formula; case; method; remark; O-Ga bond distance [Å]; surface–adsorbate O–Al bond length [Å]
clean amorphous InGaZnO4 surface; "surface O atom (bonded to Ga, and to Al of the adsorbate; 0.4 Å below the adsorbate-free surface's top heavy atom) beside the adsorbed product of the step AlMe2* → AlMe* + Me* (earlier: AlMe3 monomer dissociates at its bond to Me), surface concentration Γ = 0.86 nm⁻²"; r2SCAN+rVV10; "one small patch, and a learned potential made the glass; the product may have lower forms"; 1.78; 1.69